the aqueous cleavage of the Si-O bond of Si(CH3)2(OH)-OSiH3 (a cluster model of a low-k organosilicate) by OH⁻, 3 further explicit waters, etchant at 1 mol/L, associative path by ωB97M-V/C-PCM//B3LYP-D4 (remark: this method missed its lab check) -> G_rel of the reactant complex (RC) at 25 °C, with the infinitely separated reactants set to zero -4.3 kJ/mol, ΔG of TS1 for Si-O bond formation at 25 °C with respect to the separate reactants 57.2 kJ/mol, relative Gibbs energy of the intermediate adduct (25 °C, separated reactants taken as zero) 43.9 kJ/mol, free energy of the second transition state (Si–O bond breaking) relative to the isolated reactants at 25 °C 51.0 kJ/mol, ΔG of the product complex vs. separated reactants (25 °C) -7.9 kJ/mol